Computed values

According to r²SCAN, an In atom (bonded to 6 O; 2.66 Å from the defect) at interstitial H (charge -1; as a hydroxyl; nearest metals In at 2.6 Å, Ga at 2.7 Å, In at 2.7 Å, In at 2.7 Å and In at 2.8 Å) in amorphous In-Ga-Zn oxide (In:Ga:Zn = 10:1:1) (remark: such values missed their lab check, which had only other elements; a learned potential made the glass; it may ionize in a larger cell; metals trap two of the electrons, and in HSE06 such forms are almost never as stable as charge +1) has a ¹¹⁵In nuclear quadrupole coupling constant (C_Q) of 202 MHz and an asymmetry parameter of the nuclear quadrupole interaction of 0.79. At the r²SCAN level, an In atom (neighbours O at 2.06, 2.11, 2.15, 2.21, 2.21 and 2.57 Å; nearest metal In at 3.20 Å; 2.77 Å from the defect) at interstitial H (charge +1; as a hydroxyl; nearest metals In at 2.6 Å, In at 2.6 Å, In at 2.8 Å, In at 2.8 Å and In at 3.5 Å) in amorphous In2O3 (a-In2O3) (remark: such values missed their lab check, which had only other elements; a learned potential made the glass; the sign means little, as η is near 1) shows a ¹¹⁵In nuclear quadrupole coupling constant (C_Q) of 192 MHz and an asymmetry parameter of the nuclear quadrupole interaction of 0.96. According to HSE06 on r2SCAN geometries, an In atom (bonded to 5 O; to 6 O without the defect; 2.49 Å from the defect) at an O vacancy holding one H (charge +1; as H on metal; the missing O was bonded to 2 In, 1 Ga and 1 Zn; nearest metals Ga at 1.8 Å, Zn at 2.0 Å, In at 2.5 Å, In at 3.1 Å and In at 3.7 Å) in amorphous InGaZnO4 of low density (5.24 g/cm³) (remark: such values missed their lab check, which had only other elements; a learned potential made the glass) has a ¹¹⁵In nuclear quadrupole coupling constant (C_Q) of -294 MHz. According to LAK on r2SCAN geometries, an In atom (bonded to 5 O; 3.38 Å from the defect) at interstitial H (charge -1; as H on metal; nearest metals Zn at 1.6 Å, Zn at 1.7 Å, Zn at 2.4 Å, Zn at 2.6 Å and Zn at 3.1 Å) in non-crystalline In-Zn oxide of metal composition In:Zn = 1:5 (remark: such values missed their lab check, which had only other elements; a learned potential made the glass; usually not the lowest form at this charge) has a ¹¹⁵In nuclear quadrupole coupling constant (C_Q) of -297 MHz. At the HSE06 on r2SCAN geometries level, an In atom (bonded to 5 O; to 6 O without the defect; 3.02 Å from the defect) at an O vacancy (charge 0; the missing O was bonded to 2 In, 1 Ga and 1 Zn; nearest metals Ga at 1.7 Å, Zn at 1.7 Å, In at 2.5 Å, In at 3.0 Å and Ga at 3.5 Å) in amorphous indium gallium zinc oxide with an atomic ratio of In:Ga:Zn = 5:1:3 (remark: such values missed their lab check, which had only other elements; a learned potential made the glass) shows a ¹¹⁵In nuclear quadrupole coupling constant (C_Q) of 410 MHz. At the HSE06 on r2SCAN geometries level, an In atom (bonded to 6 O; to 5 O without the defect; 2.47 Å from the defect) at interstitial H (charge -1; as a hydroxyl; nearest metals Zn at 2.4 Å, In at 2.5 Å, Zn at 2.6 Å, In at 2.6 Å and Zn at 2.8 Å) in non-crystalline In-Zn oxide of metal composition In:Zn = 1:3 (remark: such values missed their lab check, which had only other elements; a learned potential made the glass; metals trap two of the electrons, and in HSE06 such forms are almost never as stable as charge +1; includes a lasting rearrangement of the glass) shows a ¹¹⁵In nuclear quadrupole coupling constant (C_Q) of 140 MHz. According to HSE06 on r2SCAN geometries, an In atom (bonded to 6 O at 2.09 to 2.40 Å) in amorphous indium gallium zinc oxide with an atomic ratio of In:Ga:Zn = 2:2:1 (defect-free, quenched sample 4) (remark: such values missed their lab check, which had only other elements; a learned potential made the glass) has a ¹¹⁵In nuclear quadrupole coupling constant (C_Q) of 367 MHz. According to r²SCAN, an In atom (bonded to 6 O; 3.57 Å from the defect) at interstitial H (charge -1; as a hydroxyl; nearest metals In at 2.6 Å, Ga at 2.6 Å, In at 2.8 Å, In at 2.8 Å and In at 3.1 Å) in non-crystalline In-Ga oxide of metal composition In:Ga = 3:1 (remark: such values missed their lab check, which had only other elements; a learned potential made the glass; it may ionize in a larger cell; metals trap two of the electrons, and in HSE06 such forms are almost never as stable as charge +1; includes a lasting rearrangement of the glass) has a ¹¹⁵In nuclear quadrupole coupling constant (C_Q) of -110 MHz and an asymmetry parameter of the nuclear quadrupole interaction of 0.77.